First-principles data

PBEsol run on Ti2WMoSi4 in Pmm2 finished: lattice constant a = 3.050 Å, cell parameter along the b axis = 8.006 Å, c = 4.691 Å, density ρ = 7.073 g/cm^3, average distance from each atom to its closest neighbor = 2.598 Å, shortest W nearest-neighbour distance = 2.595 Å
PBE run on Cd4 S5 Te1 Zn2 in P3m1 finished: lattice constant a = 4.166 Å, c = 20.41 Å, density ρ = 4.700 g/cm^3, average distance from each atom to its closest neighbor = 2.487 Å
PBE run on Ag1 Co2 Cu2 in R-3m finished: lattice constant a = 2.632 Å, c = 32.08 Å, density ρ = 9.135 g/cm^3, average distance from each atom to its closest neighbor = 2.518 Å, shortest Cu nearest-neighbour distance = 2.563 Å, maximum first-shell bond length around copper = 2.792 Å
PBE run on ordered W0.5Mo0.5SSe, freestanding sheet, uniaxial strain of +0.8% parallel to the shortest primitive vector finished: lattice constant a = 3.275 Å, cell parameter along the b axis = 5.617 Å, average distance from each atom to its closest neighbor = 2.459 Å, separation of the outermost nuclei along the surface normal = 3.376 Å, shortest S nearest-neighbour distance = 2.415 Å, maximum first-shell bond length around sulfur = 2.427 Å
PBEsol run on Ba1 O2 Se1 Zr1 in P4/mmm, at p = 2.5 GPa finished: lattice constant a = 4.238 Å, c = 5.240 Å, density ρ = 5.991 g/cm^3, average distance from each atom to its closest neighbor = 2.395 Å, shortest Se nearest-neighbour distance = 2.620 Å, maximum first-shell bond length around selenium = 2.620 Å
PBE run on Ag1 B2 Li1 Si2 in P-3m1, at p = 3 GPa finished: lattice constant a = 3.410 Å, c = 7.775 Å, density ρ = 4.085 g/cm^3, average distance from each atom to its closest neighbor = 2.225 Å
PBEsol run on C1 Nb1 Ta1 in P3m1 finished: lattice constant a = 3.101 Å, c = 4.934 Å, density ρ = 11.55 g/cm^3, average distance from each atom to its closest neighbor = 2.177 Å
PBEsol run on Ge2 N4 Sn1 in Imma, -2% biaxial strain parallel to (001) finished: lattice constant a = 5.889 Å, cell parameter along the b axis = 5.929 Å, c = 8.648 Å, density ρ = 7.038 g/cm^3, average distance from each atom to its closest neighbor = 1.946 Å, shortest N nearest-neighbour distance = 1.872 Å
PBEsol run on Ag2 Ni1 Sn1 in Pmm2, +1.5% biaxial strain parallel to (001) finished: lattice constant a = 4.611 Å, cell parameter along the b axis = 5.992 Å, c = 4.722 Å, density ρ = 10.01 g/cm^3, average distance from each atom to its closest neighbor = 2.759 Å, shortest Ni nearest-neighbour distance = 2.786 Å
PBEsol run on ZnCdGa4O8 in F-43m, at 5 GPa finished: lattice constant a = 8.429 Å, density ρ = 6.486 g/cm^3, average distance from each atom to its closest neighbor = 1.986 Å, shortest Zn nearest-neighbour distance = 1.994 Å, maximum first-shell bond length around zinc = 1.994 Å, volumetric strain = -2.606 %
PBEsol run on Mo1 Ni8 V3 in C2/m finished: lattice constant a = 7.941 Å, cell parameter along the b axis = 3.556 Å, c = 10.05 Å, density ρ = 8.864 g/cm^3, average distance from each atom to its closest neighbor = 2.488 Å, ∠(a, c) of the conventional cell = 108.6 deg
r2SCAN run on C3 Si2 Ti1 in P3m1 finished: lattice constant a = 3.155 Å, c = 15.66 Å, density ρ = 3.447 g/cm^3, average distance from each atom to its closest neighbor = 1.910 Å